Calculated properties

KMgIrCl6 (P-31c), at 300 K
functional: r2SCAN+rVV10
cutoff frequency for 50% of the phonon heat transport: 34 cm⁻¹
cutoff frequency for 90% of the phonon heat transport: 91 cm⁻¹

KSbSeS (P-1), at 300 K
functional: r2SCAN+rVV10
cutoff frequency for 50% of the phonon heat transport: 30 cm⁻¹
cutoff frequency for 90% of the phonon heat transport: 115 cm⁻¹

hexagonal FeGe (P6/mmm), at 600 K
functional: r²SCAN
cutoff frequency for 50% of the phonon heat transport: 94 cm⁻¹
cutoff frequency for 90% of the phonon heat transport: 224 cm⁻¹

RuSi2 (Cmce), at 600 K
functional: r²SCAN
cutoff frequency for 50% of the phonon heat transport: 98 cm⁻¹
cutoff frequency for 90% of the phonon heat transport: 246 cm⁻¹

hexagonal MnInO3 (P63cm), at 300 K
functional: r2SCAN+U
cutoff frequency for 50% of the phonon heat transport: 59 cm⁻¹
cutoff frequency for 90% of the phonon heat transport: 176 cm⁻¹

Cu2HgSnSeS3 (Cm), at 300 K
functional: r²SCAN
cutoff frequency for 50% of the phonon heat transport: 24 cm⁻¹
cutoff frequency for 90% of the phonon heat transport: 80 cm⁻¹

FeGaF6 (R-3), at 600 K
functional: r2SCAN+U
cutoff frequency for 50% of the phonon heat transport: 80 cm⁻¹
cutoff frequency for 90% of the phonon heat transport: 280 cm⁻¹

NaLa2IrO6 (P21/c), at 600 K
functional: r²SCAN
cutoff frequency for 50% of the phonon heat transport: 49 cm⁻¹
cutoff frequency for 90% of the phonon heat transport: 145 cm⁻¹

CsGdSiS4 (P212121), at 300 K
functional: r2SCAN+rVV10
cutoff frequency for 50% of the phonon heat transport: 36 cm⁻¹
cutoff frequency for 90% of the phonon heat transport: 116 cm⁻¹

ZnCrRhO4 (Imma), at 300 K
functional: r2SCAN+U
cutoff frequency for 50% of the phonon heat transport: 72 cm⁻¹
cutoff frequency for 90% of the phonon heat transport: 204 cm⁻¹

RbCdBr3 (Pnma), at 300 K
functional: r2SCAN+rVV10
cutoff frequency for 50% of the phonon heat transport: 27 cm⁻¹
cutoff frequency for 90% of the phonon heat transport: 77 cm⁻¹

CdInSbS (R3m), at 600 K
functional: r2SCAN+rVV10
cutoff frequency for 50% of the phonon heat transport: 28 cm⁻¹
cutoff frequency for 90% of the phonon heat transport: 60 cm⁻¹